According to HSEsol, Pd₃Pt₅(1 1 0) surface in P4/mmm (9.8 Å film) has a DOS within ~0.2 eV of EF of 0.994 states/eV per atom.
At the DFT-HSE06 level, Ge₃Y₂Zn₆(101̄0) surface in P6̄2m (6.5 Å film) shows a DOS within ~0.2 eV of EF of 0.345 states/eV per atom.
At the DFT-r2SCAN level, the (11-20) surface of Nb4NiInC2 in P-6m2 (4.7 Å film) (remark: doubtful) shows a DOS within ~0.2 eV of EF of 0.495 states/eV per atom.
According to DFT-r2SCAN, AsSbSc₂ in P4/mmm has a DOS within ~0.2 eV of EF of 0.110 states/eV per atom.
At the rev-vdW-DF2 level, the (100) surface of LaScPt2Zn in I-4m2 (8.1 Å film) shows a DOS within ~0.2 eV of EF of 0.790 states/eV per atom.
According to DFT-HSE06, Mg₃Pd₂RuSn₃(101̄0) surface in P6̄2m (6.6 Å film) has a DOS within ~0.2 eV of EF of 0.463 states/eV per atom.
According to DFT-PBEsol, MoO₅V in Cm has a DOS within ~0.2 eV of EF of 0.189 states/eV per atom, a GH of 56.66 GPa, a Young's modulus E in the Hill approximation of 142.8 GPa, an isotropic Poisson ratio (VRH) of 0.260, a longitudinal acoustic velocity (polycrystalline average) of 6.192 km/s and a transverse sound velocity vt of the polycrystalline aggregate of 3.526 km/s.
At the DFT-PBEsol level, Br₄Cl₂RuTl₂(1 1 0) surface in C2/m (11.3 Å film) shows a DOS within ~0.2 eV of EF of 0.585 states/eV per atom, a spin polarization around the Fermi energy of -90.04 % and a largest local magnetic moment (spin contribution) of 1.192 μB.
At the MVS level, Mg₅Sc₃ in I4/mmm shows a DOS within ~0.2 eV of EF of 0.730 states/eV per atom.
At the DFT (LDA) level, AuMg₂Y in Cmcm shows a DOS within ~0.2 eV of EF of 0.632 states/eV per atom.
According to OFR2, Mn₂PuSi₂ in I4/mmm has a DOS within ~0.2 eV of EF of 0.988 states/eV per atom, a spin polarization around the Fermi energy of 63.61 % and a largest local magnetic moment (spin contribution) of 4.710 μB.
At the DFT-HSE06 level, Cd₂HgO₃(101̄0) surface in R3̄m (4.9 Å film) shows a DOS within ~0.2 eV of EF of 0.093 states/eV per atom.
At the DFT-PBEsol level, IrPd₂Te₆(101̄0) surface in P3̄1m (12.3 Å film) shows a DOS within ~0.2 eV of EF of 0.582 states/eV per atom.
According to PBEsol+SOC, CuHfTi in P4/nmm has a DOS within ~0.2 eV of EF of 0.612 states/eV per atom.
At the HSEsol level, the (001) surface of PtAu4Ag4 in I4/mmm (4.1 Å film) (remark: doubtful: the k-mesh, or the interpolation on it, may be too coarse) shows a DOS within ~0.2 eV of EF of 0.181 states/eV per atom.
At the HSE12 level, NbNi₄(0 0 1) surface in Imma (12.2 Å film) shows a DOS within ~0.2 eV of EF of 0.350 states/eV per atom.
At the r²SCAN+D3(BJ) level, Ag₄Cu in P4/mmm shows a DOS within ~0.2 eV of EF of 0.268 states/eV per atom.
According to DFT-HSE06, a (100)-oriented film of PtTe₅ (about 10 Å thick) has a DOS within ~0.2 eV of EF of 0.521 states/eV per atom.
At the r²SCAN+SOC level, AuLaYZn(1 1 0) surface in P4mm (7.7 Å film) (remark: doubtful) shows a DOS within ~0.2 eV of EF of 0.800 states/eV per atom.
At the DFT (LDA) level, Ta3W2Mo3 in Immm shows a DOS within ~0.2 eV of EF of 0.454 states/eV per atom.
At the DFT-HSE06 level, TiV2Ir in F-43m shows a DOS within ~0.2 eV of EF of 0.658 states/eV per atom and a mean magnitude of the group velocity on the Fermi surface of 4.246 10⁵ m/s.
According to r²SCAN+SOC, Cu₂Pt(112̄0) surface in P3̄m1 (5.3 Å film) has a DOS within ~0.2 eV of EF of 0.439 states/eV per atom.
According to DFT-HSE06, Pt₄Ti in Imma has a DOS within ~0.2 eV of EF of 0.520 states/eV per atom.
At the r²SCAN+D3(BJ) level, an isolated sheet of Se₆TaZr₂ in C2/m (1 layer) shows a DOS within ~0.2 eV of EF of 0.335 states/eV per atom.